Relaxed structures from a DFT study of Zn on Al's site near the interface of amorphous Al2O3 on amorphous InGaZnO4

They can include metastable forms and reference structures, such as a clean host or a free molecule. Learned potentials proposed many of the starting structures, and made any amorphous part.

A periodic cell (Al51Ga20In20O158Zn21, charge -1), relaxed in r2SCAN:
270
Lattice="11 0 0 0 11 0 0 0 25.6374" pbc="T T T"
O 7.557 9.463 0.242
Ga 8.313 3.728 0.274
O 0.27 9.923 0.252
Zn 6.808 0.214 0.543
In 2.574 3.9 0.491
Zn 3.648 0.463 0.567
O 5.693 7.135 0.708
Ga 5.682 5.254 1.084
O 8.967 5.306 1.11
In 3.555 7.471 1.091
In 9.393 9.084 1.078
O 5.818 3.198 1.151
In 10.94 6.123 1.18
O 1.354 7.72 1.193
O 3.821 5.34 1.35
O 3.118 2.131 1.605
O 9.083 2.653 1.618
Zn 10.973 2.885 1.645
O 3.34 9.785 1.568
O 0.43 0.965 1.76
Zn 1.469 9.654 1.846
O 0.924 4.452 2.201
O 5.78 0.259 2.281
Ga 5.774 2.08 2.539
O 8.828 10.561 2.521
O 9.624 7.527 2.565
O 6.389 5.52 2.887
Zn 8.439 5.78 2.95
Ga 10.392 0.297 3.108
O 4.281 7.678 3.102
Ga 2.837 1.984 3.395
In 4.283 9.863 3.446
Zn 8.821 2.857 3.503
O 0.416 9.717 3.52
O 7.136 2.038 3.802
O 1.046 6.696 3.753
O 4.587 2.654 3.878
Zn 4.977 4.66 3.97
Ga 1.346 4.849 3.977
Ga 10.734 7.973 3.981
O 2.919 0.331 4.147
In 7.393 10.892 4.128
O 9.323 4.521 4.274
Zn 2.866 7.109 4.293
In 6.025 7.296 4.289
O 1.657 2.975 4.366
O 6.036 9.367 4.423
O 10.102 1.457 4.511
O 3.205 5.174 4.578
O 7.91 6.885 5.039
Zn 1.623 10.176 5.044
O 2.97 8.819 5.153
Ga 5.705 2.385 5.486
O 6.161 4.194 5.54
O 8.754 10.051 5.523
Zn 0.11 2.931 5.649
O 10.65 8.111 5.788
O 6.592 0.869 5.946
O 0.837 4.871 5.9
In 8.255 4.975 5.974
O 5.06 6.812 6.136
In 2.787 4.003 6.364
In 9.766 0.532 6.515
O 4.137 2.294 6.587
In 8.662 8.222 6.617
Zn 0.282 6.507 6.725
O 0.828 10.732 6.733
O 9.712 2.619 7.046
In 3.881 8.276 6.953
Zn 2.729 0.906 7.102
O 1.481 2.498 7.176
O 4.142 10.382 7.324
Zn 5.63 5.37 7.374
O 9.403 6.279 7.401
O 1.738 7.654 7.618
In 6.346 10.816 7.682
O 7.412 4.428 7.814
O 7.022 8.802 7.814
Ga 0.8 9.265 7.883
O 3.975 4.488 8.019
O 8.423 0.407 8.175
In 8.072 2.552 8.525
Ga 4.393 2.703 8.552
O 10.102 9.026 8.607
O 6.06 1.875 8.654
In 0.238 3.042 8.793
Zn 8.532 5.51 9.038
O 3.312 1.16 9.121
O 4.181 8.316 9.068
Ga 3.859 10.21 9.23
O 5.905 6.105 9.266
O 1.935 9.75 9.342
O 10.935 1.11 9.535
Zn 2.235 7.585 9.583
O 9.438 3.809 9.656
In 6.293 8.138 9.667
O 5.678 10.393 9.828
O 1.68 3.891 10.012
In 9.339 10.948 10.033
Zn 1.632 0.508 10.11
Ga 9.975 7.897 10.123
O 8.304 7.066 10.229
Ga 4.682 5.283 10.347
O 4.524 3.418 10.382
O 0.469 6.909 10.378
Zn 6.088 1.276 10.565
O 8.041 1.53 10.597
O 3.188 6.404 10.774
Ga 2.871 3.003 11.198
O 9.759 9.364 11.292
In 1.187 5.313 11.603
O 2.175 1.39 11.695
In 9.193 2.861 11.73
O 3.379 9.372 11.819
O 5.434 5.936 12.014
Zn 7.525 6.294 11.982
Ga 4.219 7.518 11.969
O 5.892 8.495 11.957
O 5.195 1.241 12.247
O 10.982 3.641 12.278
O 8.136 4.554 12.393
Zn 4.994 10.342 12.381
O 2.835 4.233 12.543
O 10.107 1.052 12.725
Ga 0.927 1.266 13.027
Ga 9.805 8.954 13.096
O 8.301 7.778 13.206
Ga 2.292 9.127 13.326
Zn 4.346 4.915 13.44
O 0.551 8.283 13.406
O 3.274 7.372 13.511
O 0.553 5.618 13.628
Ga 5.916 2.058 13.694
O 7.773 2.191 13.736
Ga 6.69 8.466 13.761
O 1.527 10.759 13.909
O 5.879 3.865 14.01
Al 7.757 4.073 14.049
Al 0.082 3.986 14.077
O 6.245 10.221 14.058
O 0.984 2.479 14.358
Al 0.643 6.987 14.639
O 9.516 9.966 14.579
In 9.317 1.103 14.766
O 9.441 3.768 14.827
O 7.482 5.606 15.016
O 3.105 9.248 15.111
O 5.744 7.636 15.21
O 4.142 5.717 15.349
Al 3.65 7.532 15.34
O 5.324 1.488 15.396
O 10.207 7.266 15.604
O 1.981 6.779 15.717
Al 1.943 10.457 15.653
Al 6.184 10.961 15.669
O 3.084 3.413 15.836
Al 5.847 5.709 15.82
O 0.671 4.27 16.043
Al 9.849 9.009 16.046
Al 1.426 2.519 16.105
Al 2.457 5.062 16.082
Al 8.634 6.529 16.061
O 7.842 0.328 16.195
O 2.272 0.997 16.347
O 8.194 8.3 16.34
O 0.474 9.702 16.402
O 10.537 1.876 16.5
Al 4.601 2.785 16.457
Al 9.833 3.594 16.662
O 5.764 4.13 16.786
O 5.508 9.786 16.776
Al 6.508 8.266 16.9
O 8.092 2.828 17.206
O 8.946 5.16 17.157
O 6.689 6.439 17.339
O 3.974 7.69 17.306
Al 7.309 4.339 17.627
Al 7.924 1.181 17.741
O 2.519 5.222 17.845
O 2.757 10.168 17.777
Al 4.233 9.324 17.922
O 4.28 1.985 17.985
O 1.544 2.606 18.072
Al 1.01 9.607 18.129
Al 2.647 1.059 18.201
Al 2.75 6.883 18.353
O 10.309 3.532 18.498
O 1.361 7.932 18.497
O 6.479 0.611 18.571
Al 10.87 1.814 18.641
O 10.227 9.133 18.615
Al 1.178 4.319 18.678
O 6.72 8.581 18.67
O 0.868 0.26 18.833
O 9.288 0.812 18.797
O 0.134 5.746 18.923
Al 7.235 6.885 19.112
Al 9.458 5.071 19.231
O 7.523 4.766 19.316
O 8.972 6.878 19.251
Al 10.722 7.45 19.263
Al 5.116 1.581 19.536
O 4.647 9.52 19.692
Al 6.394 10.15 19.695
Al 9.445 10.284 19.689
O 3.383 0.861 19.959
O 3.403 6.748 19.956
O 5.971 2.955 20.414
O 1.899 4.249 20.366
O 6.129 6.475 20.403
O 0.431 1.965 20.457
O 7.955 9.906 20.491
Al 0.908 0.247 20.722
O 1.901 9.723 20.73
Al 6.201 4.731 20.805
O 5.859 0.533 20.89
O 9.765 4.767 20.964
O 0.074 7.504 21.006
Zn 4.924 7.781 20.99
Al 3.589 10.313 20.973
Al 2.945 5.517 21.071
O 10.34 10.504 21.152
Al 1.298 3.028 21.501
O 4.393 4.666 21.66
Al 6.661 1.876 21.773
Al 0.041 5.82 21.827
Al 1.611 8.18 21.793
O 3.449 8.462 22.116
O 8.327 2.443 22.225
O 1.803 6.304 22.172
O 6.062 9.207 22.214
Al 7.708 9.752 22.225
O 7.211 4.908 22.337
Al 8.902 4.244 22.448
O 1.077 0.462 22.514
O 2.708 2.508 22.509
O 0.42 3.994 22.656
O 3.918 10.991 22.655
Al 4.159 3.437 22.907
Al 10.646 10.277 22.92
O 7.273 0.284 23.124
O 5.674 2.553 23.089
O 9.787 5.987 23.111
O 9.12 9.105 23.055
Al 2.545 0.887 23.291
O 0.762 8.878 23.306
Al 5.471 10.595 23.48
O 5.029 6.546 23.575
Al 6.56 5.799 23.73
Al 4.084 7.982 23.687
Al 8.573 1.565 23.798
Al 9.257 7.483 23.81
O 10.034 0.562 24.181
O 9.32 3.599 24.238
O 7.563 7.193 24.245
Al 0.094 3.931 24.355
O 5.17 9.163 24.557
O 4.058 3.483 24.677
O 2.753 7.937 24.806
O 2.167 0.525 24.938
O 5.229 0.783 25.032
Al 5.718 2.631 24.969
Al 1.014 8.381 25.045
O 6.673 4.635 25.107
O 7.508 1.997 25.186
O 0.996 5.144 25.24
O 10.254 7.662 25.271
Al 6.493 8.213 25.252
O 0.624 2.582 25.368
Al 0.469 0.752 25.504

A periodic cell (Al51Ga20In20O158Zn21, net moment 1 μB), relaxed in r2SCAN:
270
Lattice="11 0 0 0 11 0 0 0 25.6374" pbc="T T T"
O 7.578 9.488 0.235
O 0.281 9.928 0.247
Ga 8.29 3.76 0.315
In 2.568 3.955 0.489
O 5.683 7.19 0.607
Zn 6.936 0.258 0.686
Zn 3.552 0.549 0.682
Ga 5.691 5.313 1.073
O 8.952 5.343 1.088
In 3.572 7.52 1.087
O 1.39 7.728 1.137
In 9.416 9.098 1.065
O 5.871 3.249 1.183
In 10.943 6.152 1.175
O 3.835 5.393 1.312
O 3.091 2.217 1.639
O 9.084 2.679 1.616
O 3.348 9.818 1.593
Zn 10.985 2.903 1.652
O 0.409 0.98 1.751
Zn 1.471 9.653 1.849
O 0.924 4.484 2.186
O 5.823 0.298 2.354
O 9.645 7.545 2.543
O 8.801 10.605 2.475
Ga 5.809 2.129 2.579
O 6.39 5.578 2.861
Zn 8.441 5.816 2.956
Ga 10.374 0.309 3.101
O 4.307 7.705 3.088
Ga 2.846 2.035 3.436
Zn 8.859 2.884 3.519
O 0.403 9.732 3.502
In 4.281 9.888 3.486
O 1.06 6.729 3.711
O 7.168 2.092 3.83
O 4.599 2.692 3.89
Zn 4.992 4.704 3.978
Ga 1.339 4.883 3.975
Ga 10.737 7.985 3.982
O 2.906 0.365 4.141
In 7.386 10.928 4.145
O 9.345 4.566 4.26
Zn 2.883 7.127 4.279
In 6.036 7.332 4.308
O 1.632 3.013 4.362
O 10.107 1.475 4.496
O 6.034 9.396 4.459
O 3.206 5.194 4.565
O 7.927 6.907 5.022
Zn 1.611 10.198 5.037
O 2.968 8.844 5.129
Ga 5.708 2.427 5.512
O 6.17 4.235 5.532
O 8.771 10.071 5.496
Zn 0.119 2.959 5.665
O 10.654 8.127 5.781
O 6.576 0.894 5.947
O 0.845 4.913 5.896
In 8.275 4.997 5.974
O 5.047 6.829 6.129
In 2.787 4.051 6.382
In 9.77 0.555 6.507
O 4.13 2.332 6.587
In 8.67 8.248 6.619
Zn 0.283 6.535 6.745
O 0.829 10.754 6.727
In 3.871 8.298 6.946
O 9.707 2.641 7.027
Zn 2.723 0.935 7.108
O 1.482 2.532 7.176
O 4.13 10.402 7.315
Zn 5.638 5.397 7.379
O 9.403 6.298 7.398
O 1.741 7.681 7.607
In 6.338 10.828 7.678
O 7.416 4.439 7.802
O 7.022 8.815 7.805
Ga 0.803 9.292 7.886
O 3.985 4.514 8.031
O 8.419 0.418 8.154
In 8.07 2.56 8.518
O 6.058 1.886 8.646
Ga 4.392 2.719 8.557
O 10.099 9.035 8.592
In 0.236 3.05 8.803
Zn 8.53 5.514 9.035
O 3.306 1.174 9.119
O 4.179 8.329 9.056
Ga 3.856 10.225 9.224
O 5.91 6.114 9.267
O 1.933 9.763 9.343
O 10.931 1.105 9.507
O 9.431 3.809 9.647
Zn 2.24 7.601 9.581
In 6.291 8.148 9.664
O 5.675 10.401 9.816
O 1.691 3.886 10.008
In 9.335 10.94 10.008
Zn 1.622 0.515 10.115
Ga 9.977 7.896 10.11
O 8.306 7.069 10.22
Ga 4.68 5.283 10.337
O 4.529 3.416 10.381
O 0.475 6.913 10.359
Zn 6.088 1.281 10.56
O 8.043 1.52 10.587
O 3.188 6.405 10.762
Ga 2.875 2.991 11.197
O 9.763 9.364 11.277
In 1.205 5.322 11.592
O 2.17 1.383 11.7
In 9.189 2.848 11.725
O 3.376 9.36 11.822
O 5.89 8.484 11.942
O 5.431 5.926 12.01
Zn 7.522 6.276 11.964
Ga 4.216 7.51 11.966
O 5.194 1.231 12.238
O 10.959 3.674 12.25
O 8.115 4.532 12.382
Zn 4.994 10.331 12.376
O 2.841 4.229 12.531
O 10.116 1.062 12.742
Ga 0.938 1.244 13.047
Ga 9.8 8.931 13.075
O 8.299 7.751 13.19
Ga 2.289 9.118 13.326
Zn 4.349 4.903 13.431
O 0.547 8.27 13.402
O 3.265 7.348 13.504
O 0.599 5.606 13.631
Ga 5.913 2.044 13.686
O 7.771 2.176 13.744
Ga 6.69 8.44 13.75
O 1.525 10.74 13.93
O 5.872 3.849 14.015
Al 0.075 3.986 14.043
Al 7.753 4.055 14.043
O 6.246 10.195 14.042
O 1.01 2.509 14.329
Al 0.655 6.977 14.638
O 9.487 9.941 14.555
In 9.301 1.074 14.771
O 9.446 3.78 14.816
O 7.476 5.577 15.018
O 3.116 9.227 15.102
O 5.745 7.608 15.206
O 4.137 5.697 15.348
Al 3.656 7.508 15.324
O 5.319 1.457 15.379
O 10.203 7.231 15.586
Al 6.183 10.931 15.649
O 1.982 6.775 15.738
Al 1.953 10.427 15.68
O 3.084 3.402 15.845
Al 5.842 5.677 15.819
Al 8.637 6.49 16.047
Al 9.828 8.975 16.007
Al 1.421 2.517 16.08
O 0.672 4.263 16.074
Al 2.457 5.05 16.085
O 7.828 0.291 16.206
O 2.26 0.998 16.317
O 8.193 8.258 16.333
Al 4.598 2.751 16.44
O 0.447 9.662 16.384
O 10.549 1.865 16.459
Al 9.838 3.57 16.645
O 5.756 4.097 16.787
O 5.52 9.757 16.765
Al 6.513 8.239 16.901
O 8.09 2.778 17.189
O 8.938 5.129 17.169
O 6.69 6.402 17.342
O 3.978 7.666 17.298
Al 7.309 4.285 17.612
O 2.704 10.142 17.675
Al 7.892 1.134 17.763
Al 4.193 9.327 17.848
O 2.523 5.209 17.858
O 4.288 1.917 17.955
O 1.541 2.581 18.067
Al 0.971 9.57 18.101
Al 2.625 1.042 18.165
Al 2.751 6.875 18.335
O 10.314 3.503 18.488
Al 10.879 1.787 18.628
O 1.372 7.924 18.555
O 10.201 9.085 18.621
O 6.486 0.538 18.652
O 9.318 0.802 18.747
Al 1.164 4.298 18.651
O 6.779 8.537 18.678
O 0.864 0.213 18.824
O 0.119 5.727 18.914
Al 7.228 6.85 19.092
Al 9.457 5.014 19.228
O 7.536 4.622 19.329
O 8.948 6.809 19.317
Al 10.701 7.42 19.282
Al 5.1 1.469 19.501
O 4.569 9.463 19.581
Al 9.472 10.304 19.67
Al 6.359 9.961 19.791
O 3.313 0.867 19.93
O 3.407 6.686 19.969
O 6.018 6.263 20.224
O 0.424 1.925 20.449
O 1.871 4.228 20.364
O 5.982 2.772 20.463
O 7.98 10.2 20.528
Al 0.963 0.216 20.711
Al 6.195 4.559 20.765
O 1.995 9.738 20.8
O 5.595 0.342 20.921
Zn 4.873 7.611 20.867
O 9.78 4.704 20.965
O 0.091 7.462 21.02
Al 3.721 10.377 20.961
Al 2.948 5.436 21.092
O 10.418 10.41 21.111
O 6.327 8.745 21.439
Al 1.285 2.988 21.491
O 4.395 4.556 21.646
Al 6.61 1.648 21.816
Al 0.062 5.774 21.832
Al 1.636 8.184 21.769
O 3.565 8.441 22.041
O 1.841 6.301 22.173
Al 7.641 9.651 22.175
O 8.268 2.349 22.254
O 7.188 4.853 22.3
Al 8.869 4.194 22.404
O 1.016 0.475 22.53
O 2.685 2.469 22.517
O 0.453 3.989 22.656
O 3.87 10.962 22.77
Al 4.153 3.351 22.916
Al 10.623 10.263 22.889
O 7.032 0.124 23.048
O 9.089 9.093 23.027
O 5.613 2.369 23.138
O 9.794 5.941 23.113
Al 2.475 0.868 23.316
O 0.769 8.87 23.286
O 5.033 6.526 23.479
Al 4.142 7.988 23.634
Al 6.56 5.786 23.682
Al 5.359 10.888 23.74
Al 9.285 7.466 23.779
Al 8.694 1.72 23.875
O 10.011 0.553 24.198
O 9.312 3.547 24.212
O 7.578 7.178 24.188
O 5.379 9.172 24.243
Al 0.093 3.954 24.345
O 4.069 3.495 24.683
O 2.836 8.069 24.779
O 2.146 0.551 24.976
Al 5.72 2.67 25.03
Al 1.047 8.408 25.022
O 6.666 4.627 25.073
O 5.202 0.836 25.25
O 7.505 1.973 25.193
O 0.992 5.171 25.223
O 10.268 7.674 25.246
Al 6.563 8.246 25.191
O 0.592 2.599 25.359
Al 0.445 0.763 25.517

A periodic cell (Al51Ga20In20O158Zn21, net moment 1 μB), relaxed in r2SCAN:
270
Lattice="11 0 0 0 11 0 0 0 25.6374" pbc="T T T"
Ga 8.313 3.743 0.303
O 7.595 9.504 0.254
O 0.295 9.946 0.256
Zn 6.848 0.269 0.537
In 2.581 3.933 0.486
Zn 3.696 0.501 0.622
O 5.703 7.178 0.658
Ga 5.698 5.288 1.09
O 8.976 5.329 1.083
In 3.576 7.5 1.095
In 9.43 9.111 1.122
O 5.859 3.246 1.164
In 10.962 6.142 1.173
O 1.394 7.728 1.155
O 3.839 5.381 1.324
O 3.368 9.758 1.535
O 3.133 2.181 1.594
O 9.086 2.667 1.634
Zn 10.976 2.9 1.672
O 0.449 0.984 1.785
Zn 1.505 9.663 1.849
O 5.613 0.322 2.093
O 0.94 4.471 2.184
Ga 5.781 2.084 2.53
O 9.683 7.516 2.567
O 8.88 10.541 2.611
O 6.42 5.562 2.879
Zn 8.471 5.765 2.941
O 4.363 7.706 3.101
Ga 10.452 0.306 3.165
Ga 2.876 1.994 3.384
In 4.376 9.893 3.393
Zn 8.819 2.81 3.533
O 0.471 9.709 3.522
O 1.138 6.708 3.719
O 7.136 1.942 3.787
O 4.621 2.665 3.881
Zn 5.036 4.678 3.994
Ga 1.389 4.856 3.958
Ga 10.806 7.952 3.983
O 2.97 0.321 4.088
O 1.678 2.968 4.339
O 9.307 4.501 4.256
Zn 2.953 7.116 4.306
In 6.105 7.349 4.298
O 6.156 9.432 4.341
In 7.583 10.909 4.334
O 10.085 1.442 4.559
O 3.245 5.168 4.57
Zn 1.708 10.156 5.019
O 7.97 6.916 5.073
O 3.069 8.823 5.166
Ga 5.731 2.358 5.493
O 6.207 4.163 5.533
Zn 0.102 2.88 5.616
O 8.882 10.091 5.748
O 10.732 8.076 5.784
O 0.838 4.835 5.853
In 8.278 4.982 5.972
O 6.691 0.914 6.054
O 5.122 6.799 6.118
In 2.791 3.966 6.322
O 4.139 2.257 6.556
Zn 0.335 6.461 6.716
In 8.759 8.205 6.704
O 0.958 10.691 6.738
In 9.903 0.494 6.853
In 3.963 8.259 6.971
Zn 2.751 0.861 7.089
O 1.483 2.479 7.149
O 9.72 2.608 7.091
Zn 5.644 5.348 7.368
O 9.46 6.221 7.396
O 4.227 10.358 7.365
O 1.834 7.569 7.598
O 7.426 4.434 7.815
O 7.032 8.785 7.832
Ga 0.877 9.168 7.821
In 6.406 10.816 7.776
O 3.974 4.465 7.988
O 8.427 0.393 8.412
In 8.048 2.56 8.536
Ga 4.366 2.685 8.515
O 10.168 8.884 8.464
O 6.032 1.881 8.652
In 0.243 3.061 8.755
Zn 8.548 5.518 9.027
O 3.299 1.148 9.093
O 4.214 8.283 9.099
O 10.911 1.039 9.31
O 5.909 6.072 9.273
O 1.955 9.703 9.318
Ga 3.87 10.177 9.254
Zn 2.246 7.543 9.58
O 9.465 3.838 9.659
In 6.315 8.111 9.67
O 5.644 10.412 9.939
Zn 1.598 0.497 9.987
O 1.654 3.893 10.017
Ga 9.988 7.92 10.058
O 8.314 7.07 10.217
Ga 4.678 5.255 10.335
In 9.351 0.199 10.4
O 4.501 3.389 10.375
O 0.467 6.912 10.394
Zn 5.985 1.397 10.577
O 7.918 1.739 10.657
O 3.173 6.352 10.782
Ga 2.844 2.984 11.181
O 9.745 9.353 11.249
O 2.115 1.365 11.607
In 1.182 5.309 11.614
In 9.16 3.033 11.696
O 3.389 9.328 11.793
O 5.41 5.896 12.018
Zn 7.495 6.349 11.972
Ga 4.208 7.482 11.966
O 5.901 8.437 11.972
O 5.147 1.231 12.278
O 0.002 3.583 12.315
Zn 5.042 10.315 12.252
O 10.057 0.988 12.407
O 8.137 4.645 12.459
O 2.791 4.163 12.578
Ga 0.847 1.243 12.903
Ga 9.797 8.93 13.047
O 8.292 7.785 13.226
Ga 2.277 9.11 13.277
Zn 4.338 4.854 13.415
O 0.531 8.262 13.393
O 3.237 7.355 13.499
O 0.504 5.591 13.627
Ga 5.926 2.014 13.703
O 7.794 2.183 13.737
Ga 6.673 8.465 13.776
O 1.469 10.744 13.818
O 5.873 3.825 14.012
Al 0.039 3.955 14.11
Al 7.722 4.079 14.076
O 6.249 10.22 14.056
O 0.684 2.278 14.391
O 9.518 10.014 14.504
Al 0.615 6.971 14.624
In 9.331 1.132 14.76
O 9.389 3.767 14.864
O 7.436 5.605 15.04
O 3.018 9.231 15.101
O 5.699 7.627 15.213
O 4.103 5.688 15.324
Al 3.602 7.517 15.318
O 5.333 1.474 15.414
O 10.176 7.277 15.581
Al 1.842 10.455 15.563
O 1.944 6.744 15.717
Al 6.184 10.946 15.67
O 3.036 3.343 15.773
Al 5.798 5.713 15.826
O 0.657 4.214 15.966
Al 2.433 5.008 16.029
Al 8.614 6.528 16.047
Al 9.797 9.028 15.969
Al 1.36 2.463 16.103
O 7.847 0.316 16.203
O 2.209 0.946 16.335
O 8.156 8.307 16.297
Al 4.568 2.766 16.443
O 0.401 9.725 16.391
O 10.465 1.861 16.586
Al 9.762 3.578 16.69
O 5.71 4.133 16.793
O 5.479 9.78 16.776
Al 6.478 8.258 16.886
O 8.041 2.84 17.235
O 8.918 5.168 17.167
O 6.652 6.438 17.35
O 3.928 7.681 17.284
Al 7.258 4.361 17.632
Al 7.907 1.181 17.744
O 2.473 5.169 17.791
O 2.723 10.166 17.838
Al 4.187 9.315 17.9
O 4.243 1.971 17.978
O 1.512 2.585 18.058
Al 0.96 9.621 18.117
Al 2.615 1.038 18.199
Al 2.654 6.85 18.254
O 10.288 3.542 18.506
O 1.31 7.938 18.451
O 6.45 0.607 18.569
Al 10.825 1.805 18.641
O 6.725 8.587 18.65
Al 1.15 4.295 18.677
O 10.208 9.149 18.676
O 0.825 0.262 18.848
O 9.23 0.81 18.853
O 0.133 5.75 18.923
Al 7.226 6.888 19.11
Al 9.447 5.084 19.225
O 8.96 6.883 19.242
O 7.493 4.787 19.323
Al 10.703 7.458 19.263
Al 5.091 1.57 19.534
Al 6.392 10.14 19.646
O 4.645 9.494 19.697
Al 9.403 10.277 19.736
O 3.309 6.674 19.864
O 3.389 0.846 19.966
O 5.973 2.934 20.401
O 1.872 4.216 20.357
O 6.105 6.495 20.4
O 0.394 1.965 20.464
O 7.903 9.842 20.54
Al 0.859 0.249 20.733
O 1.857 9.727 20.74
Al 6.189 4.734 20.794
Zn 4.735 7.689 20.755
O 5.888 0.496 20.913
O 9.759 4.793 20.957
Al 2.909 5.478 21.041
O 0.055 7.507 21.011
Al 3.551 10.3 20.978
O 10.279 10.534 21.209
Al 1.274 3.012 21.512
O 4.381 4.659 21.62
Al 6.698 1.894 21.759
Al 0.037 5.822 21.825
Al 1.583 8.186 21.787
O 3.473 8.47 22.037
O 8.351 2.484 22.206
O 1.808 6.313 22.151
O 7.206 4.92 22.319
O 6.075 9.307 22.34
Al 7.789 9.845 22.292
Al 8.904 4.272 22.438
O 1.077 0.478 22.52
O 2.7 2.522 22.514
O 3.902 0.003 22.652
O 0.409 4.004 22.654
Al 4.16 3.446 22.895
Al 10.664 10.31 22.972
O 7.314 0.367 23.127
O 5.676 2.548 23.067
O 9.791 5.989 23.12
O 9.143 9.133 23.122
Al 2.54 0.908 23.309
O 0.777 8.889 23.307
O 5.035 6.552 23.516
Al 5.473 10.804 23.492
Al 4.104 7.983 23.615
Al 6.563 5.816 23.713
Al 8.632 1.668 23.817
Al 9.287 7.488 23.832
O 10.055 0.606 24.205
O 9.323 3.583 24.237
O 7.581 7.207 24.22
Al 0.099 3.946 24.36
O 5.309 9.179 24.374
O 4.076 3.521 24.662
O 2.82 8.032 24.779
O 2.196 0.554 24.962
O 5.234 0.833 25.001
Al 5.736 2.702 24.971
Al 1.052 8.41 25.049
O 6.67 4.65 25.084
O 7.513 2.029 25.191
O 1.008 5.172 25.217
O 10.276 7.687 25.286
Al 6.57 8.239 25.252
O 0.636 2.609 25.384
Al 0.5 0.781 25.539
